{"formula": "RbAg2NbO4", "sg": "No. 121", "xc": "DFT-HSE06", "theoretical minimum direct energy gap [eV]": 3.77, "mass per unit volume [g/cc]": 5.45, "decomposition energy ΔEd (compound minus competing phases) [meV/atom]": 66}
{"formula": "Rb2LuYO4", "sg": "Pmma", "xc": "DFT-HSE06", "theoretical minimum direct energy gap [eV]": 5.27}
{"formula": "K6MnTe4", "sg": "No. 186", "xc": "r2SCAN+rVV10", "theoretical minimum direct energy gap [eV]": 1.99}
{"formula": "CoOF", "sg": "No. 31", "xc": "r2SCANh", "theoretical minimum direct energy gap [eV]": 2.33, "mass per unit volume [g/cc]": 5.03}